Calculations on the monoclinic Au3Sn4(1 0 0) surface [C2/m] (7.5 Å thick layer) with HSEsol yield a computed band gap of 0.00 eV.
Calculations on the tetragonal NbMn4P2(0 0 1) surface [P42/mnm] (9.0 Å thick layer) with HSE06 yield a computed band gap of 0.00 eV.
With r2SCAN, we obtain for monoclinic Ag4Ni5 [C2/m] a computed band gap of 0.00 eV.
Calculations on the orthorhombic ordered Cd0.8Zn0.2S(1 0 0) surface [Imm2] (6.1 Å thick layer) with HSE06 yield a computed band gap of 2.85 eV.
Calculations on triclinic Fe6Pd3PtNi4 [P1] with HSE06 yield a computed band gap of 0.00 eV.
With HSE06, we obtain for the tetragonal Zr2AuZn(1 1 0) surface [P4/mmm] (6.6 Å thick layer) a computed band gap of 0.00 eV.
Calculations on the (110) surface of ScZr4In5 [P4/mmm] (8.8 Å film) with HSE03 yield a computed band gap of 0.00 eV.
With HSE06, we obtain for orthorhombic Ta2RuCo5 [Cmmm] a computed band gap of 0.00 eV.
With r2SCAN, we obtain for a slab model of the (001) surface of VCuAl (about 8 Å thick, with silver in place of the outermost copper) a computed band gap of 0.00 eV.
With r2SCAN, we obtain for the hexagonal PdZn5(10-10) surface [P-62m] (16.3 Å thick layer) a computed band gap of 0.00 eV.
With mBEEF, we obtain for half-Heusler ErNiSb [F-43m] a computed band gap of 0.00 eV.
Calculations on the orthorhombic CoPt2Ni(1 1 0) surface [Pmm2] (4.3 Å thick layer) with HSEsol yield a computed band gap of 0.00 eV.